F⁻-induced Si–Ge bond scission in the SiGe model cluster Si(GeH3)2F-GeH3 in water, microsolvated by 3 extra waters, 1 mol/L etchant, associative route by B3LYP-D4/C-PCM (remark: this method missed its lab check; ωB97M-V's barriers for Ge and SiGe are far above those from measured etch rates) -> G(top) − G(bottom) at 25 °C for the two points that set the ωB97M-V barrier 80.5 kJ/mol
cleavage of the Si–Ge bond by aqueous OH⁻ in the SiH(OH)2-GeH3 cluster model of SiGe, microsolvated by 3 extra waters, 1 mol/L etchant, associative route by B3LYP-D4/C-PCM (remark: this method missed its lab check; ωB97M-V's barriers for Ge and SiGe are far above those from measured etch rates) -> G(top) − G(bottom) at 25 °C for the two points that set the ωB97M-V barrier 58.4 kJ/mol
aqueous oxidation of the Si-H bond of Si(OSiH3)(SiH3)2-H (a cluster model of silicon's native oxide) by HO2⁻, microsolvated by 3 additional H2O, c(etchant) = 1 mol/L, oxidation in multiple steps by B3LYP-D4/C-PCM (remark: this method missed its lab check) -> G(top) − G(bottom) at 25 °C for the two points that set the ωB97M-V barrier 37.8 kJ/mol
Si–Si bond cleavage in the SiGe cluster model SiH2(OH)-Si(SiH3)(GeH3)2 by F⁻ in aqueous solution, microsolvated by 3 extra waters, 1 mol/L etchant, associative route by B3LYP-D4/C-PCM (remark: this method missed its lab check) -> G(top) − G(bottom) at 25 °C for the two points that set the ωB97M-V barrier 75.7 kJ/mol
cleavage of the Si–O bond by aqueous H2F3⁻ in the Si(OH)3-OSiH3 cluster model of SiO2, microsolvated by 3 extra waters, 1 mol/L etchant, associative route by B3LYP-D4/C-PCM (remark: this method missed its lab check) -> G(top) − G(bottom) at 25 °C for the two points that set the ωB97M-V barrier 56.9 kJ/mol
the aqueous cleavage of the Ge-H bond of GeH(GeH3)2-H (a cluster model of germanium) by OH⁻, 4 further explicit waters, etchant at 1 mol/L, direct path with no adduct by B3LYP-D4/C-PCM (remark: this method missed its lab check; ωB97M-V's barriers for Ge and SiGe are far above those from measured etch rates) -> G(top) − G(bottom) at 25 °C for the two points that set the ωB97M-V barrier 124.1 kJ/mol
Ge–Ge bond oxidation in GeH(OH)2-GeH3 (a germanium cluster model) by H2O2 in aqueous solution, microsolvated by 3 additional H2O, c(etchant) = 1 mol/L, oxidation in multiple steps by B3LYP-D4/C-PCM (remark: this method missed its lab check; a lower path may exist; ωB97M-V's barriers for Ge and SiGe are far above those from measured etch rates) -> G(top) − G(bottom) at 25 °C for the two points that set the ωB97M-V barrier 124.9 kJ/mol
reaction of HF with In(OH)2(H2O)–PH2 (model compound for InP) that cleaves the In–P linkage in aqueous solution, pathway with the entering group first bound to the metal, at 1 M etchant with 3 more explicit waters by B3LYP-D4/C-PCM (remark: this method missed its lab check; the metal has fewer neighbors than in many solids, so may react far more easily than its film; the metal may hold too few waters; ωB97M-V's barriers on metals are below measured ones) -> G(top) − G(bottom) at 25 °C for the two points that set the ωB97M-V barrier 84.3 kJ/mol
aqueous-phase scission of the indium–oxygen bond in In(OH)2(H2O)-OIn(OH)2(H2O) (a molecular model for In2O3) by H2O2 (whose oxygen–oxygen bond stays intact), pathway with the entering group first bound to the metal, at 1 M etchant with 3 more explicit waters by B3LYP-D4/C-PCM (remark: this method missed its lab check; the metal has fewer neighbors than in many solids, so may react far more easily than its film; the metal may hold too few waters; ωB97M-V's barriers on metals are below measured ones; forms with a further bridge, which can be much lower, were left out) -> G(top) − G(bottom) at 25 °C for the two points that set the ωB97M-V barrier 38.6 kJ/mol
reaction of HF with ScF2(H2O)–OSc(OH)2(H2O) (model compound for Sc2O3) that cleaves the Sc–O linkage in aqueous solution, pathway with the entering group first bound to the metal, at 1 M etchant with 3 more explicit waters by B3LYP-D4/C-PCM (remark: this method missed its lab check; rough, as its top isn't a saddle; the metal has fewer neighbors than in many solids, so may react far more easily than its film; the metal may hold too few waters; ωB97M-V's barriers on metals are below measured ones; forms with a further bridge, which can be much lower, were left out) -> G(top) − G(bottom) at 25 °C for the two points that set the ωB97M-V barrier 37.4 kJ/mol
Hf-N bond breaking by aqueous HF etchant on surface-oxidized Hf nitride (surface cluster model Hf(OH)3-NHHf(OH)3), pathway with the entering group first bound to the metal, at 1 M etchant with 3 more explicit waters by B3LYP-D4/C-PCM (remark: this method missed its lab check; rough, as its top isn't a saddle; the metal has fewer neighbors than in many solids, so may react far more easily than its film; the metal may hold too few waters; ωB97M-V's barriers on metals are below measured ones; forms with a further bridge, which can be much lower, were left out) -> G(top) − G(bottom) at 25 °C for the two points that set the ωB97M-V barrier 33.9 kJ/mol
the aqueous oxidation of the Si-H bond of Si(SiH3)(NH2)(OH)-H (a cluster model of silicon with nitrogen) by H2O2, 3 further explicit waters, etchant at 1 mol/L, multistep oxidation by B3LYP-D4/C-PCM (remark: this method missed its lab check; probably overstates the barrier, as another protonated group would leave first) -> G(top) − G(bottom) at 25 °C for the two points that set the ωB97M-V barrier 63.6 kJ/mol